DFT results

At the DFT-PBEsol level, Al$_2$B$_2$PAs$_3$ (space group Cm) shows a theoretical band gap of 0.4 eV.

According to DD-r2SCANH+SOC, YGa$_3$N$_4$ (space group I$\bar{4}$2m) has a theoretical band gap of 3.2 eV.